DFT results

PBE+D3(BJ) run on ordered CuIn0.5Ga0.5O2 (space group P-3m1, #164), neutral v_Cu, calculated in a cell of 32 atoms finished: calculated widest gap near the Fermi level = 0.628 eV, calculated gap between filled and empty levels = 0.000 eV
DFT (LDA) run on RhF3 (space group R-3c) finished: calculated widest gap near the Fermi level = 0.949 eV, calculated gap between filled and empty levels = 0.949 eV
HSE06@PBE run on Ga4In2PAs5 (space group Pmm2, #25), Al_Ga (next to 3 As and 1 P), substituted fraction x = 1/8 finished: calculated widest gap near the Fermi level = 1.117 eV, calculated gap between filled and empty levels = 1.117 eV
hybrid DFT (HSE06) run on ordered Hg0.5Zn0.5S0.5Se0.5 (space group R3m, #160) finished: calculated widest gap near the Fermi level = 1.265 eV, calculated gap between filled and empty levels = 1.265 eV